With vdW-DF2, we obtain for the point defect Hg_Al (next to 2 Al and 6 Cu) in Ca2Cu7Al3 (P2/m) (1 out of 6) (remark: doubtful: it includes the strain energy of another functional's geometry) an energy of substitution of 1.3 eV.

Calculations on As substituting for S (site 6 of 8) in Hf2ZrTaS8 (Cm) (1 in 16) with rVV10 yield an energy of substitution of 1.9 eV.

With PET-OMat-S (machine-learned potential), we obtain for the point defect Bi_Sn in UAu2Sn (R-3m) (1 out of 8) an energy of substitution of 0.6 eV.

With HSE06, we obtain for the point defect Ir_Co in Hf2CoGe2 (Cmmm) (1 out of 6) (remark: doubtful: it includes the strain energy of another functional's geometry) an energy of substitution of -1.9 eV.